DFT results

Crystal & System & Theory & Result \\
\hline
otherwise H-passivated Si(001)-2×1 surface & reaction Ge2H6(g) → GeH3* + GeH3* (dissociative adsorption) at neighbouring atoms of two dimers in one row (bare Ge and bare Ge), 2.36 nm² cell & r2SCAN+rVV10 & smaller of the two new Ge–Ge bond distances in the product structure 2.41 Å; length of the longer of the two new Ge–Ge bonds in the product 2.42 Å \\
Ge(110) surface with all other surface sites capped by H & reaction GeH3CH3(g) → GeH2CH3* + H* (dissociative adsorption) at two bonded surface atoms (bare Ge and bare Ge), 1.36 nm² cell & r2SCAN+rVV10 & d(Ge-Ge) of the new bond, product 2.44 Å; product-state bond length of the newly formed H–Ge bond 1.54 Å \\